Computed values

compound	space group	system	method	remark	result
ScInN2	P3m1	-3.6% uniaxial strain along [0001], other dimensions held	r2SCAN	doubtful	strain energy 6.662 meV/atom
GaIn<sub>2</sub>N<sub>7</sub>Sc<sub>4</sub>	I4mm, tetragonal	+1.6% uniaxial strain along [001]	PET-OMAD-S (machine-learned potential)	-	strain energy 2.005 meV/atom; uniaxial normal stress (compression negative) 3.483 GPa
KNbO3	P4mm	+5.4% shear strain between [110] and [001]	PBEsol	-	strain energy 8.492 meV/atom; shear stress component 4.388 GPa
HgK<sub>4</sub>P<sub>2</sub>	R-3m, rhombohedral	-0.5% biaxial strain in the (11-20) plane	r2SCAN	-	strain energy 0.270 meV/atom; ⟨σ<sub>∥</sub>⟩ (tension positive) -0.214 GPa
dinickel orthosilicate (Ni<sub>2</sub>SiO<sub>4</sub>)	Fd-3m, cubic	+3% biaxial strain in the (001) plane	rigid-ion Morse (force field)	-	strain energy 16.64 meV/atom; ⟨σ<sub>∥</sub>⟩ (tension positive) 8.776 GPa
In2Ga3As2Sb3	R3m	+1.6% biaxial strain in the (0001) plane	r2SCAN	-	strain energy 5.056 meV/atom; ⟨σ<sub>∥</sub>⟩ (tension positive) 1.767 GPa
ILi<sub>6</sub>O<sub>5</sub>P	F-43m, cubic	+2% biaxial strain in the (001) plane	MACE-MPA-0 (machine-learned potential)	-	strain energy 3.416 meV/atom; ⟨σ<sub>∥</sub>⟩ (tension positive) 2.210 GPa
ZrSi2-type hafnium digermanide	-	-3% uniaxial strain along [100]	PET-OMAD-S (machine-learned potential)	-	strain energy 6.409 meV/atom; uniaxial normal stress (compression negative) -3.963 GPa